First-principles data

formula; symmetry; case; functional; remark; result
fluorinated MgO(111), with 13.1 bridging F per nm²; -; "Cl atom (bonded to Al; one of 3 alike) of intact adsorbed AlCl3, surface coverage 1.09 nm⁻²"; r2SCAN on r2SCAN+rVV10 geometries; -; "Bader charge on Cl in the ground state -0.79 e; Bader charge of Cl with the core hole (hole charge included) 0.04 e; change in adsorbate Bader electron population from the ground state to the core-hole state (overestimates electron transfer) 0.06"
regular germanium-germanium bond close to the Ge(001)/nitrided GeO2 interface; -; 1.1 Å into the Ge from interface 2, total charge +1, reaction: Ge-H-Ge → Ge-Ge + H on a nearby anion; HISS + transition-state theory with a kT/h prefactor; "one path at one site in one model; the products have a lower arrangement; not checked against measurements"; "zero-point-corrected log10 of the reverse reaction rate in s⁻¹ at 125 °C -19.8; zero-point-corrected log10 of the reverse reaction rate in s⁻¹ at 400 °C -6.2"
HfO2 (Pbcn, SG 60) with calcium at 3.12% of cation sites, charge neutrality being kept by oxygen vacancies at 1.56% of oxygen sites; -; -3% biaxial strain relative to the polar phase's (001) plane, lowest-energy orientation for this phase, one Hf31CaO63 SQS cell; r2SCAN+rVV10; -; "V/N_cation 35.72 Å^3; mean in-plane stress (tensile positive) -6.6 GPa"
bare ruthenium(0001); -; "(cyclopentadienyl)tris(dimethylamido)hafnium adsorbed on a full inhibitor layer of N,N-dimethylaniline (bound by PhNMe2 → C8H10N* + ½ H2; 1.9 per nm²), less one molecule per cell,, at a gas pressure of 10 Pa, in a 1.57 nm² simulation cell"; transition-state theory on rev-vdW-DF2//r2SCAN+rVV10; "not checked against measurements; with estimated vibrations"; log10 θeq of the intact molecule at 250 °C, neglecting reactions -5.3
orthorhombic Pca2_1 ZrO2 with Y and Gd on 6.25% and 6.25% of the cation sites and compensating V_O on 3.12% of the O sites; -; 0 GPa, Zr28Y2Gd2O62 quasirandom supercell, single configuration, single domain, 1-axis on the long axis, 3-axis on the polarization vector as defined from cubic fluorite; r2SCAN meta-GGA; "not checked against measurements; a more distorted form of the stress-free polar phase is lower"; "elastic modulus C44 69 GPa; elastic modulus C55 63 GPa; elastic modulus C66 95 GPa"
the gas-phase dissociative ionization e⁻ + GeF4(NCMe) → GeF3(NCMe) + F⁺ + 2 e⁻; -; NCMe: acetonitrile; B2GP-PLYP-D3(BJ)//ωB97X-D3(BJ); not checked against measurements; thermodynamic energy threshold E_thr at 0 K 22.64 eV
monoclinic (P21/c) ZrO2 with Y on 6.25% of cation sites and F on 3.12% of anion sites; -; no applied stress, one SQS realization with cell contents Zr30Y2O62F2; r2SCAN+rVV10; not checked against measurements; "Hill bulk modulus, BH 172 GPa; VRH shear modulus 88 GPa"
a free-standing (010) film of 10 cation layers cut from β (C2/m) Ga2O3; -; indexed on a 12.2 × 3.0 × 5.8 Å cell, with 7 H2O taken up on each face per 69 Å² cell; r2SCAN on r2SCAN+rVV10 geometries; not checked against measurements; energy relative to the bulk β (C2/m) phase and free H2O at 0 K -107.0 meV per cation
aqueous conversion of [Ag(C2O4)(H2O)2]⁻ (tetrahedral, singlet, ligand bound by 2 carboxyl O) to [Ag(C2O4)(H2O)]⁻ (T-shaped, singlet, ligand bound by 2 carboxyl O); -; "balanced by liquid water; ligand, in any protonation state: oxalate"; ωB97M-V/SMD//B3LYP-D4 with 12 explicit outer waters and a learned potential's vibrations; "not checked against measurements; unsure by about 10 kJ/mol"; standard Gibbs free energy change at 25 °C 0.0 kJ/mol
gaseous PH(NHtBu); -; name: (tert-butylamido)hydridophosphorus; ωB97M-V//ωB97X-D3(BJ); not checked against measurements; adiabatic ionization energy (AIE) 6.57 eV
amorphous In-Ga-Zn-O (In:Ga:Zn = 2:2:1); -; "In atom (bonded to 6 O; 4.00 Å from the defect) at interstitial H (charge -1; as a hydroxyl; nearest metals Zn at 2.4 Å, Zn at 2.5 Å, In at 2.8 Å, In at 2.9 Å and In at 2.9 Å)"; HSE06 on r2SCAN geometries; "such values missed their lab check, which had only other elements; a learned potential made the glass; metals trap two of the electrons, and in HSE06 such forms are almost never as stable as charge +1; includes a lasting rearrangement of the glass"; ¹¹⁵In nuclear quadrupole coupling constant (C_Q) -255 MHz
gaseous Rh(OH)2⁻; -; triplet, anion of: dihydroxorhodium; B2GP-PLYP-D3(BJ)//ωB97X-D3(BJ); the singlet is spin-contaminated, so the true gap is probably about twice this; electronic energy of the singlet state with respect to the triplet state 0.41 eV
splitting of AlH(CH3)2Br* into AlH(CH3)Br* and CH3* on the Al3Ti(110) surface with aluminum as the outermost layer; -; -; harmonic transition-state theory on r2SCAN+rVV10//rev-vdW-DF2; "the same calculation in rev-vdW-DF2 missed its lab check on barriers; the saddle is mainly another motion than the bond's breaking"; "log10 of the forward rate coefficient in s⁻¹ at 200 °C 9.7; log10 of the forward rate coefficient in s⁻¹ at 300 °C 10.2; log10 of the forward rate coefficient in s⁻¹ at 400 °C 10.6; log10 of the reverse rate coefficient in s⁻¹ per surface site at 300 °C, for unit coverages of the reacting species 9.0"
Cu2O(100) model of the Cu native oxide, with 5.6 bridging OH sites per nm²; -; reaction aniline → NHPh* + H* (by N-H scission), slab cell with a surface area of 1.43 nm²; rev-vdW-DF2//r2SCAN+rVV10; not checked against measurements; E(adsorbed products) − E(separated reactants) -0.72 eV
uncovered Mo(110) vs. NH2/NH-terminated amorphous Si3N4 (4.3 and 4.3 per nm² respectively); -; "initial uptake of MoCl5 after the inhibitor 2,2,6,6-tetramethyl-3,5-heptanedione (enol) (100 Pa; a layer with a one-molecule gap in each cell wherever it stays), p_precursor = 10 Pa"; transition-state theory on optB88-vdW//r2SCAN+rVV10 (no better than guessing on published processes); "r2SCAN+rVV10 missed its lab check on sticking probabilities; first steps on ideal surfaces, not a film's selectivity; one patch of a glass that a learned potential made; the slab has a lower form; this approach missed its lab check on selectivity; uptake on Mo(110) may be too high; uptake on Si3N4 may be too high"; "base-10 logarithm of the uptake rate on Mo(110) relative to Si3N4 at 250 °C 0.0; base-10 logarithm of the uptake rate on Mo(110) relative to Si3N4 at 400 °C 0.0; base-10 logarithm of the uptake rate on Mo(110) relative to Si3N4 at 550 °C 0.2"
Co(acac)3 adsorbed on α-cristobalite SiO2(101) with 4.9 single silanols per nm²; -; coverage 0.61 per nm², intact; r2SCAN+rVV10; -; "Q_Bader(adsorbate), net 0.08 e; adsorbate-induced shift of the vacuum level -0.90 eV"
Si dangling bond (backed by three Si) near the interface of HfO2/SiO2 on Si(001) (model 2); -; in the silicon, 0.8 Å away from interface 1 with SiO2, top (001) face; HISS; "one site in one model; the same calculation in HSE06 failed its lab check"; effective correlation energy U_eff at charge state 0 1.01 eV
4H-SiC(0001) that is otherwise covered with H; -; reaction H(g) + NH2* → NH* + H2(g) (abstraction by a radical) at a surface Si atom, H adsorbed on a neighbouring Si atom, 0.98 nm² slab cell; r2SCAN+rVV10; -; change in zero-point energy from the separated reactants to the separated products -0.10 eV
reaction [Co(H2O)6]³⁺ + H3SiO4⁻ ⇌ [Co(H3SiO4)(H2O)5]²⁺ + H2O in aqueous solution; -; ligand, in any protonation state: silicate; DLPNO-CCSD(T)/CBS//B3LYP-D4 plus ωB97M-V/SMD solvation with no outer waters; "the same calculation in ωB97M-V/SMD missed its lab check; the method's mean absolute error on like measurements is 9.5 log units"; log K for binding at 25 °C 22.2
interstitial O2 in a-InGaZnO4 (cooling rate 3 K/ps); -; n-type limit with EF at the CBM, vs. O2 gas; HISS; "a learned potential made the glass; not checked against measurements, and a related check on crystals missed; without dispersion"; "standard deviation of the formation energy across sites adjacent to voids in charge state 0 0.25 eV; standard deviation of the formation energy across sites adjacent to voids in charge state -1 0.25 eV; standard deviation of the formation energy across sites adjacent to voids in charge state -2 0.36 eV"
gaseous Y(iPr-fmd)2⁻; -; singlet, anion of: bis(N,N'-diisopropylformamidinato)yttrium; ωB97M-V//ωB97X-D3(BJ); "a ground state's spin is unsure; more diffuse functions might bind the anion more; the ion is at best metastable"; electronic energy of the triplet state with respect to the singlet state 0.39 eV
zinc blende AlN with Mg on 12.5% of the cation sites and Ti on 12.5% of the cation sites; -; stress-free, one quasi-random Al36Mg6Ti6N48 cell; r2SCAN+rVV10; not checked against measurements; energy difference from the wurtzite phase, E − E_wurtzite 36.5 meV per formula unit
ruthenium monoaluminide; Pm-3m, no. 221; freestanding NW (wire axis ∥ [111], D = 0.96 nm), 28 atoms/cell, cell formula Al14Ru14, 300 K, I ∥ wire axis; r2SCAN meta-GGA; "not checked against measurements; magnetic here, unlike the bulk, perhaps spuriously; functionals differ widely on its moments"; "ballistic conductance Gb 4.79 G₀; specific ballistic conductance Gb/A 0.515 ×10¹⁵ S/m²; ballistic conductance per area normalized to the bulk value 0.371; conductivity relative to bulk at the same constant relaxation time 0.198; majority-spin fraction of the ballistic conductance 42 %"
germanium-I; -; point defect C_i, using measured cell parameters, net charge 0; r2SCAN meta-GGA; "such values missed their lab check; the ground state's spin is unsure; one k-point can split like atoms by about 0.3 eV"; "Ge 2p binding energy shift from the defect-free crystal in the initial-state approximation, for one atom 3.7 Å from the defect centre (lower value of 2 site types at this distance) -0.06 eV; initial-state Ge 2p core-level shift (CLS, binding-energy scale) from pristine bulk for one atom in the shell 3.7 Å from the defect center, higher in value of the shell's 2 site classes 0.09 eV; initial-state contribution to the Ge 2p XPS binding-energy shift from the pristine crystal, averaged over 2 atoms 3.9 Å from the defect centre 0.17 eV; defect-induced change in the 2p binding energy of one germanium atom 4.0 Å from the center of the defect (initial-state model, relative to the perfect crystal) -0.08 eV; defect-induced change in the 2p binding energy of one germanium atom 4.1 Å from the center of the defect (initial-state model, relative to the perfect crystal) 0.02 eV"